(001)-oriented tetragonal YRe4Si2 surface (space group P42/mnm, #136), t_film = 4.1 Å; SG4 (remark: doubtful: it includes the strain energy of another functional's geometry); surface energy γ 3.13 J/m2
(101)-oriented tetragonal La3Ag2Zn surface (space group P4/mmm, #123), t_film = 10.6 Å; LDA (remark: doubtful: it includes the strain energy of another functional's geometry); surface energy γ 1.13 J/m2
(100)-oriented monoclinic Ca2ScCu9 surface (space group C2/m, #12), t_film = 12.2 Å; PBEsol; surface energy γ 1.16 J/m2
(10-10)-oriented trigonal Ba2NiF6 surface (space group P-3m1, #164), t_film = 9.9 Å; PET-OMat-S (machine-learned potential); surface energy γ 0.56 J/m2